Calculated properties

r2SCAN shifted to the HSE06 gap run on La₆Ga₁₁NbO₂₈ [C2, No. 5] finished: refractive index at long wavelengths = 1.92, electronic permittivity = 3.68, refractive index at 589 nm = 1.95, birefringence at long wavelengths = 0.027, birefringence at 589 nm = 0.029, Abbe number = 40
r2SCAN shifted to the HSE06 gap run on TlScF₄ [C2/c, No. 15] finished: refractive index at long wavelengths = 1.70, electronic permittivity = 2.89, refractive index at 589 nm = 1.73, birefringence at long wavelengths = 0.022, birefringence at 589 nm = 0.023, Abbe number = 35
r2SCAN+U shifted to the HSE06 gap run on TiNbO4 [C2/m] finished: refractive index at long wavelengths = 2.33, electronic permittivity = 5.45, refractive index at 589 nm = 2.56, birefringence at long wavelengths = 0.199, birefringence at 589 nm = 0.737, onset of direct absorption at 1 per μm = 1.57 eV
r2SCAN+rVV10 shifted to the HSE06 gap run on K3SmDy2S6 [C2/m] finished: refractive index at long wavelengths = 2.16, electronic permittivity = 4.68, refractive index at 589 nm = 2.26, birefringence at long wavelengths = 0.108, birefringence at 589 nm = 0.136, Abbe number = 15
r2SCAN+rVV10 shifted to the HSE06 gap run on LiCO2Br [Pmmn] finished: refractive index at long wavelengths = 1.64, electronic permittivity = 2.70, refractive index at 589 nm = 1.66, birefringence at long wavelengths = 0.229, birefringence at 589 nm = 0.238, Abbe number = 43
r2SCAN+U shifted to the HSE06 gap run on SrMnSi₄O₁₀ [P4/ncc, No. 130] finished: refractive index at long wavelengths = 1.58, electronic permittivity = 2.50, refractive index at 589 nm = 1.59, birefringence at long wavelengths = 0.006, birefringence at 589 nm = 0.007, Abbe number = 66
r2SCAN+rVV10 shifted to the HSE06 gap run on Li₂C₂N₈·2H₂O [P1̄, No. 2] finished: refractive index at long wavelengths = 1.69, electronic permittivity = 2.86, refractive index at 589 nm = 1.72, birefringence at long wavelengths = 0.376, birefringence at 589 nm = 0.409, Abbe number = 34
r2SCAN shifted to the HSE06 gap run on K3YU2O9 [P-3m1] finished: refractive index at long wavelengths = 1.98, electronic permittivity = 3.92, refractive index at 589 nm = 2.04, birefringence at long wavelengths = 0.007, birefringence at 589 nm = 0.009, Abbe number = 24
r2SCAN shifted to the HSE06 gap run on TaO(PO₄) [Cc, No. 9] finished: refractive index at long wavelengths = 1.87, electronic permittivity = 3.49, refractive index at 589 nm = 1.91, birefringence at long wavelengths = 0.192, birefringence at 589 nm = 0.215, Abbe number = 33
r2SCAN+rVV10 shifted to the HSE06 gap run on BaCa₂Se₃ [P3̄m1, No. 164] finished: refractive index at long wavelengths = 2.24, electronic permittivity = 5.03, refractive index at 589 nm = 2.36, birefringence at long wavelengths = 0.015, birefringence at 589 nm = 0.023, Abbe number = 13
r2SCAN shifted to the HSE06 gap run on CaSc2PaS6 [R3] finished: refractive index at long wavelengths = 2.40, electronic permittivity = 5.75, refractive index at 589 nm = 2.97, birefringence at long wavelengths = 0.004, birefringence at 589 nm = 0.177, onset of direct absorption at 1 per μm = 2.12 eV
r2SCAN shifted to the HSE06 gap run on LiCe₂HO₃ [Immm, No. 71] finished: refractive index at long wavelengths = 2.40, electronic permittivity = 5.74, refractive index at 589 nm = 2.62, birefringence at long wavelengths = 0.336, birefringence at 589 nm = 0.111, onset of direct absorption at 1 per μm = 1.87 eV
r2SCAN+rVV10 shifted to the HSE06 gap run on CsLiMnSe₂ [I4̄m2, No. 119] finished: refractive index at long wavelengths = 2.13, electronic permittivity = 4.54, refractive index at 589 nm = 2.23, birefringence at long wavelengths = 0.089, birefringence at 589 nm = 0.118, Abbe number = 15
r2SCAN+rVV10 shifted to the HSE06 gap run on Na₂ReCl₆ [R3̄, No. 148] finished: refractive index at long wavelengths = 1.85, electronic permittivity = 3.42, refractive index at 589 nm = 1.90, birefringence at long wavelengths = 0.012, birefringence at 589 nm = 0.015, Abbe number = 19
r2SCAN+rVV10 shifted to the HSE06 gap run on C7H5ON [P-1] finished: refractive index at long wavelengths = 1.79, electronic permittivity = 3.22, refractive index at 589 nm = 1.85, birefringence at long wavelengths = 0.580, birefringence at 589 nm = 0.656, Abbe number = 17
r2SCAN shifted to the HSE06 gap run on MgTeO4 [Pnc2] finished: refractive index at long wavelengths = 1.90, electronic permittivity = 3.62, refractive index at 589 nm = 1.94, birefringence at long wavelengths = 0.024, birefringence at 589 nm = 0.018, Abbe number = 30